Simulation summary

When Ag2ZrTeO6 [R-3] is calculated with a learned potential, quasi-harmonic to first order, on a structure that the potential relaxed and DFT didn't, the MLIP-predicted c-axis CTE at 300 K is 6.4 10⁻⁶/K.

We ran a learned potential, quasi-harmonic to first order, on a structure that the potential relaxed and DFT didn't on orthorhombic SnO2 [#60] and found that its MLIP-predicted c-axis CTE at 300 K is 2.3 10⁻⁶/K. In the lab, SnO2 (cassiterite, P42/mnm) shows a linear thermal expansion coefficient of 3.9 10⁻⁶/K (along c, 313 K).